r2SCAN+rVV10 run on Fm-3m MnS(100) on Fm-3m ZrO2(110) finished: interfacial work of separation = 1.44 J/m², shortest nearest-neighbor distance across the interface = 2.13 Å, interface dipole (ID) = 1.25 eV
r2SCAN+rVV10 run on silicon carbide (111)B [F-43m]/hexagonal scandium oxysulfide (0001) junction finished: interfacial work of separation = 1.29 J/m², shortest nearest-neighbor distance across the interface = 1.70 Å, interface dipole (ID) = 1.68 eV
r2SCAN+rVV10 run on P2/c ScNbO4(110) on F-43m LiAlGe(110) finished: interfacial work of separation = 0.995 J/m², shortest nearest-neighbor distance across the interface = 1.78 Å, interface dipole (ID) = -0.648 eV
r2SCAN+rVV10 run on 1L-SnO/PdBi2 finished: unrelaxed work of adhesion = 0.258 J/m², height of the monolayer above the substrate surface = 3.74 Å, WF of the contact = 3.80 eV, shift of the vacuum level caused by the 2D overlayer = -0.115 eV
r2SCAN run on cubic OScY3 (Pm-3m) finished: bulk modulus B_0 = 66 GPa
r2SCAN+rVV10 run on P43212 Y2Ge2O7(100) on P-3m1 La2O2Se(0001) finished: interfacial work of separation = 1.58 J/m², shortest nearest-neighbor distance across the interface = 2.14 Å, interface dipole (ID) = 1.59 eV
r2SCAN+rVV10 run on fcc copper(100)/tetragonal neodymium oxytelluride (103) junction (remark: this method failed a lab check: work of separation) finished: interfacial work of separation = 1.29 J/m²
r2SCAN+rVV10 with HSE06 band edges run on monoclinic niobium pentoxide (100) on a hexagonal InGaO3(0001) substrate finished: valence band discontinuity ΔE_v (positive if higher in Nb2O5) = 0.0711 eV, conduction band discontinuity ΔE_c (positive if higher in Nb2O5) = 0.881 eV
r2SCAN+rVV10 run on hexagonal chromium aluminum carbide (0001)/rhombohedral germanium telluride (11-20) junction finished: shortest nearest-neighbor distance across the interface = 2.30 Å, interface dipole (ID) = 0.436 eV
r2SCAN+rVV10 run on double-layer Mg2Al2Te5 finished: interfacial normal stiffness = 29.7 GPa/nm, interfacial shear stiffness = 8.35 GPa/nm, vertical separation Δz from the lower layer's top atom to the upper layer's bottom atom = 3.57 Å
r2SCAN+rVV10 with HSE06 band edges run on hexagonal close-packed osmium(10-10)/grossite calcium dialuminate (100) interface (remark: this method failed a lab check: a barrier's change between two metals on one substrate) finished: electron barrier height = 1.91 eV, hole barrier height = 3.97 eV
r2SCAN+rVV10 with HSE06 band edges run on tetragonal strontium orthotitanate (001) on a rhombohedral GST124(0001) substrate finished: valence band discontinuity ΔE_v (positive if higher in Sr2TiO4) = -0.457 eV, conduction band discontinuity ΔE_c (positive if higher in Sr2TiO4) = 2.85 eV
r2SCAN+rVV10 with HSE06 band edges run on trigonal CaMg2As2(0001) on a hexagonal Al5C3N(0001) substrate finished: valence band discontinuity ΔE_v (positive if higher in CaMg2As2) = 0.910 eV, conduction band discontinuity ΔE_c (positive if higher in CaMg2As2) = 0.451 eV
r2SCAN+rVV10 with HSE06 band edges run on tetragonal platinum(II) sulfide (112) on a rhombohedral magnesium titanate (01-12) substrate finished: valence band discontinuity ΔE_v (positive if higher in PtS) = 3.08 eV, conduction band discontinuity ΔE_c (positive if higher in PtS) = -0.623 eV
a dielectric-dependent hybrid+SOC run on junction between lead titanate and K0.5Ag0.5Ta0.75Sb0.25O3, coherently strained to (001)-oriented K0.5Ag0.5Ta0.75Sb0.25O3 (remark: this method failed a lab check: barrier for electrons) finished: conduction band discontinuity ΔE_c (positive if higher in K0.5Ag0.5Ta0.75Sb0.25O3) = 0.335 eV
r2SCAN+rVV10 run on NaCl-type potassium hydride (100)/tetragonal tin dioxide (100) junction, lattice match 3 finished: interfacial work of separation = 0.378 J/m², shortest nearest-neighbor distance across the interface = 2.74 Å, interface dipole (ID) = -2.21 eV